{"formula": "orthorhombic Sn4ZnCdO10", "sg": "Amm2, no. 38", "case": "at the lattice parameters of MgZnSn4O10", "xc": "PBEsol+U", "CBM effective mass [m₀]": 0.21}